Pb2Pt3Pd3Si (P-62m); r2SCAN; bulk modulus 142 GPa
CoTiP (Pnma), (101) face, without spin polarization; r2SCAN; surface energy 2.44 J/m2
Ti6Ni17Ge4Si3 (Fmm2); r2SCAN; volume 12.0 Å³/atom
AlTc2Ti (Fm-3m), (311) face; r2SCAN; work function 3.73 eV